Relaxed structures from a DFT study of these cases:
- dicarbonyl(cyclopentadienyl)(ethyl)ruthenium adsorbed on a full inhibitor layer of acetylacetone (enol) (bound by Hacac → C5H7O2* + ½ H2; 3.4 per nm²) on bare TiN(100)
- the reaction RuCpEt(CO)2 → Ru(C5H5)Et(CO)* + CO* (RuCpEt(CO)2 = dicarbonyl(cyclopentadienyl)(ethyl)ruthenium) at a full inhibitor layer of acetylacetone (enol) (bound by Hacac → C5H7O2* + ½ H2; 3.4 per nm²) on bare TiN(100)
- the reaction [C5H7O2]* + RuCpEt(CO)2 → Et* + [C5H7O2]Ru(C5H5)(CO)2* (RuCpEt(CO)2 = dicarbonyl(cyclopentadienyl)(ethyl)ruthenium) at a full inhibitor layer of acetylacetone (enol) (bound by Hacac → C5H7O2* + ½ H2; 3.4 per nm²) on bare TiN(100)
- the reaction RuCpEt(CO)2 → Ru(C5H5)(CO)2* + Et* (RuCpEt(CO)2 = dicarbonyl(cyclopentadienyl)(ethyl)ruthenium) at a full inhibitor layer of acetylacetone (enol) (bound by Hacac → C5H7O2* + ½ H2; 3.4 per nm²) on bare TiN(100)
- dicarbonyl(cyclopentadienyl)(ethyl)ruthenium adsorbed on a full inhibitor layer of acetylacetone (enol) (bound by Hacac → C5H7O2* + ½ H2; 3.4 per nm²), less one molecule per cell, on bare TiN(100)
- the reaction RuCpEt(CO)2 → Ru(C5H5)(CO)2* + Et* (RuCpEt(CO)2 = dicarbonyl(cyclopentadienyl)(ethyl)ruthenium) at a full inhibitor layer of acetylacetone (enol) (bound by Hacac → C5H7O2* + ½ H2; 3.4 per nm²), less one molecule per cell, on bare TiN(100)
- the reaction RuCpEt(CO)2 → Ru(C5H5)Et(CO)* + CO* (RuCpEt(CO)2 = dicarbonyl(cyclopentadienyl)(ethyl)ruthenium) at a full inhibitor layer of acetylacetone (enol) (bound by Hacac → C5H7O2* + ½ H2; 3.4 per nm²), less one molecule per cell, on bare TiN(100)
- the reaction [C5H7O2]* + RuCpEt(CO)2 → [C5H7O2]Ru(C5H5)Et(CO)* + CO (RuCpEt(CO)2 = dicarbonyl(cyclopentadienyl)(ethyl)ruthenium) at a full inhibitor layer of acetylacetone (enol) (bound by Hacac → C5H7O2* + ½ H2; 3.4 per nm²), less one molecule per cell, on bare TiN(100)

They can include metastable forms and reference structures, such as a clean host or a free molecule. Learned potentials proposed many of the starting structures, and made any amorphous part.

A slab (C34H45N80O12RuTi80), relaxed in r2SCAN+rVV10 with the first 80 atoms held:
252
Lattice="13.3585 0 0 0 13.3585 0 0 0 27.5" pbc="T T F"
N 0 0 6
N 6.679 0 6
Ti 4.676 0.668 6
Ti 11.355 0.668 6
N 2.672 1.336 6
N 9.351 1.336 6
Ti 0.668 2.004 6
Ti 7.347 2.004 6
N 5.343 2.672 6
N 12.023 2.672 6
Ti 3.34 3.34 6
Ti 10.019 3.34 6
N 1.336 4.008 6
N 8.015 4.008 6
Ti 6.011 4.676 6
Ti 12.691 4.676 6
N 4.008 5.343 6
N 10.687 5.343 6
Ti 2.004 6.011 6
Ti 8.683 6.011 6
N 0 6.679 6
N 6.679 6.679 6
Ti 4.676 7.347 6
Ti 11.355 7.347 6
N 2.672 8.015 6
N 9.351 8.015 6
Ti 0.668 8.683 6
Ti 7.347 8.683 6
N 5.343 9.351 6
N 12.023 9.351 6
Ti 3.34 10.019 6
Ti 10.019 10.019 6
N 1.336 10.687 6
N 8.015 10.687 6
Ti 6.011 11.355 6
Ti 12.691 11.355 6
N 4.008 12.023 6
N 10.687 12.023 6
Ti 2.004 12.691 6
Ti 8.683 12.691 6
Ti 0 0 8.112
Ti 6.679 0 8.112
N 4.676 0.668 8.112
N 11.355 0.668 8.112
Ti 2.672 1.336 8.112
Ti 9.351 1.336 8.112
N 0.668 2.004 8.112
N 7.347 2.004 8.112
Ti 5.343 2.672 8.112
Ti 12.023 2.672 8.112
N 3.34 3.34 8.112
N 10.019 3.34 8.112
Ti 1.336 4.008 8.112
Ti 8.015 4.008 8.112
N 6.011 4.676 8.112
N 12.691 4.676 8.112
Ti 4.008 5.343 8.112
Ti 10.687 5.343 8.112
N 2.004 6.011 8.112
N 8.683 6.011 8.112
Ti 0 6.679 8.112
Ti 6.679 6.679 8.112
N 4.676 7.347 8.112
N 11.355 7.347 8.112
Ti 2.672 8.015 8.112
Ti 9.351 8.015 8.112
N 0.668 8.683 8.112
N 7.347 8.683 8.112
Ti 5.343 9.351 8.112
Ti 12.023 9.351 8.112
N 3.34 10.019 8.112
N 10.019 10.019 8.112
Ti 1.336 10.687 8.112
Ti 8.015 10.687 8.112
N 6.011 11.355 8.112
N 12.691 11.355 8.112
Ti 4.008 12.023 8.112
Ti 10.687 12.023 8.112
N 2.004 12.691 8.112
N 8.683 12.691 8.112
N 13.356 0.001 10.243
Ti 4.64 0.658 10.222
Ti 11.315 0.651 10.226
Ti 0.7 2.003 10.228
Ti 7.381 2.009 10.231
N 5.343 2.671 10.239
N 12.021 2.667 10.236
Ti 3.31 3.336 10.234
Ti 9.991 3.335 10.227
Ti 6.041 4.685 10.218
Ti 12.723 4.681 10.214
N 4.007 5.342 10.245
N 10.689 5.341 10.239
Ti 1.979 6.022 10.229
Ti 8.654 5.999 10.212
N 6.672 6.685 10.249
Ti 11.38 7.344 10.22
Ti 4.673 7.35 10.231
N 9.359 8.016 10.241
Ti 0.7 8.672 10.224
Ti 7.352 8.689 10.227
N 5.34 9.353 10.244
N 12.025 9.351 10.238
Ti 3.321 10.035 10.229
Ti 9.995 10.059 10.236
N 8.009 10.691 10.21
Ti 12.699 11.347 10.231
Ti 6.021 11.35 10.248
Ti 2.024 12.684 10.228
Ti 8.7 12.677 10.249
N 6.678 0.004 10.251
N 2.672 1.334 10.268
N 9.35 1.333 10.269
N 1.336 4.01 10.262
N 8.013 4.006 10.258
N -0.001 6.684 10.258
N 2.681 8.015 10.268
N 1.334 10.687 10.265
N 4.014 12.019 10.263
N 10.693 12.021 10.268
Ti 6.675 0 12.23
Ti 5.337 2.676 12.212
Ti 12.011 2.67 12.206
Ti 10.686 5.349 12.217
Ti 4.009 5.354 12.226
Ti 9.356 8.009 12.215
Ti 5.342 9.345 12.231
Ti 12.02 9.351 12.221
Ti 13.356 13.348 12.219
N 4.697 0.678 12.33
N 11.377 0.671 12.337
N 0.649 1.996 12.333
N 7.329 1.999 12.342
N 5.986 4.672 12.313
N 12.663 4.67 12.297
N 2.018 6.004 12.315
N 8.709 6.023 12.316
N 4.679 7.343 12.34
N 11.335 7.35 12.348
N 0.659 8.683 12.297
N 7.349 8.669 12.31
N 3.355 10.012 12.305
N 10.046 9.988 12.334
Ti 8.015 10.674 12.334
N 6.001 11.358 12.34
N 12.692 11.352 12.33
N 1.987 12.695 12.306
N 8.673 12.706 12.324
Ti 2.669 1.331 12.426
Ti 9.353 1.321 12.44
N 3.353 3.354 12.363
N 10.036 3.355 12.355
Ti 1.337 4 12.388
Ti 8.024 4.006 12.389
Ti 0.01 6.678 12.392
Ti 6.703 6.686 12.383
Ti 2.682 8.018 12.434
Ti 1.343 10.68 12.429
Ti 4.011 12.025 12.42
Ti 10.689 12.023 12.427
O 2.754 1.286 14.412
O 9.462 1.268 14.426
O 1.013 4.122 14.389
O 7.763 4.189 14.371
O 13.252 6.727 14.39
O 6.752 6.85 14.398
O 2.63 8.047 14.386
O 1.346 10.634 14.377
O 4.034 12.045 14.388
O 10.663 11.969 14.403
C 8.016 10.516 14.453
H 12.142 2.146 14.826
H 5.478 2.384 14.832
H 0.488 1.788 15.145
C 0.016 3.884 15.139
H 7.135 1.896 15.196
C 6.81 4.019 15.196
C 13.022 2.445 15.416
C 12.603 6.245 15.37
C 6.356 2.611 15.456
C 6.288 6.425 15.498
H 11.087 7.725 15.517
C 9.831 1.192 15.64
C 3.265 1.311 15.577
C 2.206 8.053 15.587
C 1.34 10.412 15.627
O 8.021 10.352 15.59
C 4.249 12.356 15.597
H 3.268 3.441 15.735
C 12.58 4.888 15.716
C 10.684 12.185 15.653
H 9.772 3.316 15.843
H 1.851 5.975 15.777
C 6.175 5.077 15.859
H 4.961 8.053 16.005
H 11.861 10.437 16.027
H 5.626 10.768 15.958
H 0.159 12.147 16.045
C 3.96 0.248 16.166
C 11.814 7.235 16.174
C 1.656 9.178 16.218
C 10.359 0.048 16.256
C 2.36 6.762 16.34
C 3.067 2.575 16.371
H 3.412 6.47 16.382
C 5.82 7.515 16.423
H 12.729 2.296 16.457
C 9.652 2.435 16.476
H 6.02 2.47 16.484
H 11.885 4.587 16.491
H 12.496 8.017 16.522
H 6.606 8.267 16.513
C 11.074 11.014 16.516
C 4.807 11.272 16.471
C 0.979 11.584 16.496
H 1.836 12.262 16.546
H 10.21 10.355 16.63
H 4.026 10.524 16.643
H 2.024 2.659 16.683
H 5.594 4.842 16.744
H 8.639 2.47 16.887
H 11.302 6.787 17.022
H 9.019 8.189 16.974
H 4.269 0.389 17.194
H 10.526 0.117 17.324
H 10.35 2.464 17.313
H 3.694 2.606 17.261
H 1.483 9.096 17.284
H 8.84 5.528 17.382
H 1.962 6.813 17.353
H 5.42 7.098 17.389
H 5.15 11.644 17.435
H 0.715 11.285 17.51
H 11.402 11.319 17.509
C 8.867 7.71 17.93
C 8.748 6.292 18.14
H 3.812 8.596 18.223
H 6.044 9.766 18.636
Ru 6.774 7.248 18.773
C 8.709 8.375 19.157
C 4.149 8.917 19.213
C 5.664 8.988 19.309
H 8.72 9.444 19.305
H 3.684 9.894 19.399
C 8.484 6.099 19.515
C 5.533 6.168 19.575
H 3.733 8.214 19.939
H 8.344 5.15 20.009
O 4.829 5.424 20.122
C 8.417 7.393 20.159
H 5.96 9.272 20.323
H 8.292 7.574 21.214

A slab (C25H35N80O10Ti80), relaxed in r2SCAN+rVV10 with the first 80 atoms held:
230
Lattice="13.3585 0 0 0 13.3585 0 0 0 25" pbc="T T F"
N 0 0 6
N 6.679 0 6
Ti 4.676 0.668 6
Ti 11.355 0.668 6
N 2.672 1.336 6
N 9.351 1.336 6
Ti 0.668 2.004 6
Ti 7.347 2.004 6
N 5.343 2.672 6
N 12.023 2.672 6
Ti 3.34 3.34 6
Ti 10.019 3.34 6
N 1.336 4.008 6
N 8.015 4.008 6
Ti 6.011 4.676 6
Ti 12.691 4.676 6
N 4.008 5.343 6
N 10.687 5.343 6
Ti 2.004 6.011 6
Ti 8.683 6.011 6
N 0 6.679 6
N 6.679 6.679 6
Ti 4.676 7.347 6
Ti 11.355 7.347 6
N 2.672 8.015 6
N 9.351 8.015 6
Ti 0.668 8.683 6
Ti 7.347 8.683 6
N 5.343 9.351 6
N 12.023 9.351 6
Ti 3.34 10.019 6
Ti 10.019 10.019 6
N 1.336 10.687 6
N 8.015 10.687 6
Ti 6.011 11.355 6
Ti 12.691 11.355 6
N 4.008 12.023 6
N 10.687 12.023 6
Ti 2.004 12.691 6
Ti 8.683 12.691 6
Ti 0 0 8.112
Ti 6.679 0 8.112
N 4.676 0.668 8.112
N 11.355 0.668 8.112
Ti 2.672 1.336 8.112
Ti 9.351 1.336 8.112
N 0.668 2.004 8.112
N 7.347 2.004 8.112
Ti 5.343 2.672 8.112
Ti 12.023 2.672 8.112
N 3.34 3.34 8.112
N 10.019 3.34 8.112
Ti 1.336 4.008 8.112
Ti 8.015 4.008 8.112
N 6.011 4.676 8.112
N 12.691 4.676 8.112
Ti 4.008 5.343 8.112
Ti 10.687 5.343 8.112
N 2.004 6.011 8.112
N 8.683 6.011 8.112
Ti 0 6.679 8.112
Ti 6.679 6.679 8.112
N 4.676 7.347 8.112
N 11.355 7.347 8.112
Ti 2.672 8.015 8.112
Ti 9.351 8.015 8.112
N 0.668 8.683 8.112
N 7.347 8.683 8.112
Ti 5.343 9.351 8.112
Ti 12.023 9.351 8.112
N 3.34 10.019 8.112
N 10.019 10.019 8.112
Ti 1.336 10.687 8.112
Ti 8.015 10.687 8.112
N 6.011 11.355 8.112
N 12.691 11.355 8.112
Ti 4.008 12.023 8.112
Ti 10.687 12.023 8.112
N 2.004 12.691 8.112
N 8.683 12.691 8.112
N 0.001 0.001 10.244
N 6.677 0.005 10.242
Ti 4.641 0.662 10.223
Ti 11.321 0.651 10.226
Ti 0.7 2.005 10.23
Ti 7.375 2.009 10.231
N 5.342 2.675 10.24
N 12.022 2.668 10.237
Ti 3.31 3.336 10.237
Ti 9.989 3.328 10.231
Ti 6.044 4.696 10.223
Ti 12.724 4.681 10.216
N 4.007 5.341 10.249
N 10.688 5.338 10.239
Ti 1.98 6.022 10.232
Ti 8.656 5.999 10.214
Ti 11.378 7.342 10.222
Ti 4.671 7.35 10.234
N 9.359 8.015 10.234
Ti 0.69 8.674 10.228
Ti 7.341 8.651 10.204
N 12.032 9.349 10.238
N 5.339 9.352 10.238
Ti 3.321 10.029 10.228
Ti 10.032 10.046 10.207
N 8.01 10.689 10.232
Ti 12.696 11.35 10.232
Ti 5.985 11.362 10.222
Ti 2.032 12.681 10.23
Ti 8.712 12.711 10.218
N 2.672 1.334 10.27
N 9.352 1.339 10.269
N 1.336 4.01 10.264
N 8.013 4.006 10.26
N -0.001 6.684 10.261
N 6.671 6.68 10.256
N 2.677 8.015 10.268
N 1.333 10.687 10.265
N 4.009 12.019 10.263
N 10.695 12.022 10.259
Ti 5.339 2.674 12.213
Ti 12.012 2.669 12.208
Ti 10.684 5.349 12.218
Ti 4.01 5.356 12.232
Ti 9.351 8.019 12.208
Ti 5.353 9.347 12.223
Ti 12.02 9.353 12.223
Ti 8.02 10.684 12.203
Ti 13.356 13.346 12.22
Ti 6.68 13.352 12.217
N 4.699 0.675 12.329
N 11.377 0.67 12.334
N 0.651 1.995 12.336
N 7.328 1.996 12.342
N 5.987 4.675 12.321
N 12.663 4.671 12.299
N 2.017 6.006 12.321
N 8.708 6.025 12.319
N 4.682 7.347 12.342
N 11.332 7.352 12.348
N 0.655 8.684 12.301
N 7.361 8.704 12.328
N 3.358 10.012 12.301
N 10.012 9.996 12.336
N 12.688 11.352 12.332
N 1.989 12.694 12.309
N 8.661 12.68 12.322
Ti 2.671 1.328 12.43
Ti 9.354 1.328 12.432
N 3.353 3.353 12.368
N 10.036 3.354 12.358
Ti 1.339 3.999 12.39
Ti 8.022 4.004 12.39
Ti 0.009 6.677 12.394
Ti 6.702 6.681 12.401
Ti 2.681 8.025 12.431
Ti 1.341 10.682 12.426
N 6.038 11.345 12.351
Ti 4.004 12.021 12.413
Ti 10.68 12.022 12.414
O 2.763 1.262 14.426
O 9.466 1.275 14.421
O 1.012 4.118 14.401
O 7.764 4.167 14.375
O 13.242 6.724 14.401
O 6.756 6.828 14.409
O 2.629 8.074 14.385
O 1.339 10.638 14.375
O 4.037 12.031 14.373
O 10.609 11.967 14.383
H 12.122 2.14 14.828
H 5.47 2.385 14.859
H 0.474 1.778 15.121
C 0.007 3.875 15.136
H 7.126 1.878 15.203
C 6.824 4.005 15.213
C 13.012 2.433 15.406
C 12.563 6.23 15.355
H 11.048 7.717 15.418
C 6.357 2.6 15.474
C 6.322 6.419 15.529
C 9.791 1.17 15.644
C 3.25 1.259 15.6
C 2.213 8.074 15.586
C 1.293 10.411 15.621
C 10.53 12.131 15.638
C 4.284 12.327 15.578
C 12.553 4.873 15.702
H 3.224 3.385 15.806
H 1.88 5.994 15.783
H 5.836 10.892 15.841
H 9.778 3.294 15.866
C 6.21 5.069 15.89
H 5.137 8.13 16.002
H 13.323 12.039 16.013
C 11.716 7.206 16.12
H 11.631 10.349 16.071
C 3.954 0.192 16.178
C 1.641 9.188 16.219
C 2.395 6.785 16.334
C 10.231 13.348 16.261
C 3.029 2.504 16.42
H 3.452 6.511 16.351
H 9.907 10.242 16.395
C 4.961 11.255 16.387
H 12.734 2.277 16.451
C 9.648 2.411 16.491
H 6.032 2.458 16.505
H 11.838 4.56 16.453
C 5.895 7.503 16.48
H 12.371 7.972 16.545
H 4.275 10.409 16.494
C 10.778 10.901 16.471
C 0.835 11.564 16.472
H 1.63 12.317 16.497
H 1.982 2.568 16.726
H 6.76 8.143 16.679
H 5.62 4.831 16.768
H 8.643 2.463 16.919
H 11.131 6.739 16.911
H 4.266 0.323 17.206
H 10.339 0.023 17.339
H 10.359 2.416 17.317
H 3.65 2.521 17.315
H 1.45 9.097 17.282
H 2.015 6.831 17.355
H 5.517 7.118 17.425
H 5.262 11.598 17.376
H 10.946 11.131 17.522
H 0.599 11.267 17.493

A slab (C34H45N80O12RuTi80), relaxed in r2SCAN+rVV10 with the first 80 atoms held:
252
Lattice="13.3585 0 0 0 13.3585 0 0 0 27.5" pbc="T T F"
N 0 0 6
N 6.679 0 6
Ti 4.676 0.668 6
Ti 11.355 0.668 6
N 2.672 1.336 6
N 9.351 1.336 6
Ti 0.668 2.004 6
Ti 7.347 2.004 6
N 5.343 2.672 6
N 12.023 2.672 6
Ti 3.34 3.34 6
Ti 10.019 3.34 6
N 1.336 4.008 6
N 8.015 4.008 6
Ti 6.011 4.676 6
Ti 12.691 4.676 6
N 4.008 5.343 6
N 10.687 5.343 6
Ti 2.004 6.011 6
Ti 8.683 6.011 6
N 0 6.679 6
N 6.679 6.679 6
Ti 4.676 7.347 6
Ti 11.355 7.347 6
N 2.672 8.015 6
N 9.351 8.015 6
Ti 0.668 8.683 6
Ti 7.347 8.683 6
N 5.343 9.351 6
N 12.023 9.351 6
Ti 3.34 10.019 6
Ti 10.019 10.019 6
N 1.336 10.687 6
N 8.015 10.687 6
Ti 6.011 11.355 6
Ti 12.691 11.355 6
N 4.008 12.023 6
N 10.687 12.023 6
Ti 2.004 12.691 6
Ti 8.683 12.691 6
Ti 0 0 8.112
Ti 6.679 0 8.112
N 4.676 0.668 8.112
N 11.355 0.668 8.112
Ti 2.672 1.336 8.112
Ti 9.351 1.336 8.112
N 0.668 2.004 8.112
N 7.347 2.004 8.112
Ti 5.343 2.672 8.112
Ti 12.023 2.672 8.112
N 3.34 3.34 8.112
N 10.019 3.34 8.112
Ti 1.336 4.008 8.112
Ti 8.015 4.008 8.112
N 6.011 4.676 8.112
N 12.691 4.676 8.112
Ti 4.008 5.343 8.112
Ti 10.687 5.343 8.112
N 2.004 6.011 8.112
N 8.683 6.011 8.112
Ti 0 6.679 8.112
Ti 6.679 6.679 8.112
N 4.676 7.347 8.112
N 11.355 7.347 8.112
Ti 2.672 8.015 8.112
Ti 9.351 8.015 8.112
N 0.668 8.683 8.112
N 7.347 8.683 8.112
Ti 5.343 9.351 8.112
Ti 12.023 9.351 8.112
N 3.34 10.019 8.112
N 10.019 10.019 8.112
Ti 1.336 10.687 8.112
Ti 8.015 10.687 8.112
N 6.011 11.355 8.112
N 12.691 11.355 8.112
Ti 4.008 12.023 8.112
Ti 10.687 12.023 8.112
N 2.004 12.691 8.112
N 8.683 12.691 8.112
N 0.002 0.002 10.235
Ti 4.659 0.657 10.223
Ti 11.32 0.66 10.213
Ti 0.697 2.007 10.219
Ti 7.376 1.987 10.229
N 5.344 2.675 10.236
N 12.02 2.675 10.236
Ti 3.306 3.339 10.217
Ti 9.981 3.336 10.234
Ti 6.05 4.693 10.219
Ti 12.722 4.692 10.222
N 4.01 5.348 10.243
N 10.685 5.337 10.246
Ti 1.982 6.029 10.232
Ti 8.666 6.037 10.23
Ti 11.343 7.347 10.23
Ti 4.675 7.373 10.247
N 9.354 8.012 10.229
Ti 7.363 8.649 10.223
Ti 0.691 8.664 10.232
N 12.029 9.347 10.235
Ti 3.33 10.025 10.241
Ti 10.01 10.005 10.209
N 8.008 10.687 10.243
Ti 5.987 11.358 10.245
Ti 12.696 11.35 10.222
N 10.69 12.014 10.247
Ti 2.037 12.682 10.229
Ti 8.699 12.708 10.221
N 6.678 13.356 10.247
N 2.675 1.334 10.262
N 9.353 1.338 10.269
N 1.334 4.016 10.254
N 8.013 4.01 10.262
N 6.669 6.682 10.267
N 13.35 6.685 10.271
N 2.678 8.018 10.273
N 5.349 9.355 10.263
N 1.335 10.686 10.262
N 4.011 12.019 10.27
Ti 5.336 2.675 12.201
Ti 12.019 2.676 12.204
Ti 10.673 5.349 12.234
Ti 4.004 5.357 12.219
Ti 12.02 9.348 12.216
Ti 8.031 10.684 12.23
Ti -0.001 13.352 12.209
N 4.694 0.685 12.304
N 11.384 0.674 12.31
N 0.651 1.996 12.322
N 7.334 1.995 12.325
N 3.358 3.362 12.329
N 5.981 4.668 12.308
N 12.662 4.67 12.317
N 2.015 6.011 12.322
N 8.689 6.01 12.309
N 4.671 7.347 12.346
N 11.346 7.348 12.32
N 0.646 8.681 12.304
N 7.369 8.689 12.314
Ti 5.356 9.358 12.33
N 3.351 10.024 12.307
N 10.016 9.998 12.312
N 6.032 11.356 12.319
N 12.686 11.354 12.318
N 1.984 12.705 12.306
N 8.68 12.678 12.286
Ti 6.689 13.355 12.312
Ti 2.672 1.348 12.418
Ti 9.371 1.325 12.437
N 10.032 3.35 12.359
Ti 1.342 4.004 12.383
Ti 8.008 3.986 12.402
Ti 0.002 6.662 12.431
Ti 6.681 6.671 12.428
Ti 2.674 8.027 12.445
Ti 1.331 10.689 12.413
Ti 4.001 12.037 12.431
Ti 10.688 12.019 12.377
Ti 9.356 8.027 12.504
O 7.733 4.012 14.348
O 10.609 11.998 14.293
O 9.561 1.238 14.425
O 2.82 1.4 14.363
O 1.122 4.077 14.351
O 6.602 6.679 14.42
O 2.585 8.114 14.386
O 1.283 10.66 14.352
O 3.92 12.1 14.395
O 6.79 13.191 14.45
O 13.243 6.681 14.466
O 5.734 9.57 14.523
C 9.497 7.877 14.633
H 10.565 5.986 14.787
H 12.363 2.06 14.886
H 8.821 5.834 14.898
H 10.353 8.505 14.904
H 8.606 8.369 15.042
H 5.792 2.065 15.124
H 0.711 1.724 15.176
C 0.204 3.812 15.196
C 9.654 6.47 15.178
C 6.918 3.861 15.315
C 6.462 10.118 15.282
C 7.091 12.403 15.284
H 7.46 1.814 15.545
C 13.243 2.367 15.469
C 10.756 12.129 15.541
C 10.047 1.163 15.599
C 3.275 1.397 15.557
H 3.655 3.498 15.63
C 12.86 6.179 15.567
C 6.346 6.275 15.593
C 2.163 8.118 15.586
C 1.167 10.42 15.593
C 3.818 12.32 15.635
C 6.612 2.462 15.736
H 11.841 10.311 15.657
H 10.153 3.291 15.789
C 12.866 4.805 15.879
H 1.996 6.024 15.917
C 6.329 4.928 15.991
H 3.739 10.234 16.031
H 13.24 12.089 15.954
C 10.587 0.004 16.182
C 3.694 0.247 16.207
H 11.955 8.021 16.208
C 1.488 9.19 16.185
C 3.273 2.712 16.287
H 9.748 6.422 16.272
H 3.563 6.688 16.311
H 5.289 8.005 16.31
H 10.192 10.251 16.285
C 11.103 10.856 16.25
C 9.988 2.421 16.428
C 2.491 6.883 16.378
C 0.725 11.588 16.428
H 12.975 2.203 16.514
H 1.529 12.328 16.46
H 2.254 3.001 16.552
C 12.376 7.114 16.637
C 6.068 7.317 16.634
Ru 7.283 11.135 16.554
C 3.897 11.162 16.565
H 12.28 4.501 16.737
H 6.287 2.397 16.774
H 6.977 7.914 16.755
H 8.994 2.536 16.868
H 5.865 4.706 16.944
H 4.921 11.147 16.953
H 10.859 0.069 17.229
H 10.713 2.406 17.241
H 3.87 2.667 17.196
H 1.302 9.111 17.248
H 3.882 0.317 17.272
H 11.647 6.627 17.281
H 13.227 7.399 17.258
H 11.485 10.999 17.258
H 2.203 6.956 17.426
H 0.468 11.306 17.448
H 3.208 11.256 17.403
H 5.806 6.871 17.593
H 8.87 9.119 18.231
H 9.827 11.635 18.225
C 8.802 11.343 18.345
C 8.295 10.025 18.356
C 7.712 12.237 18.531
C 6.886 10.105 18.584
H 7.779 13.315 18.556
H 6.206 9.27 18.655
C 6.53 11.47 18.716
H 5.545 11.857 18.923
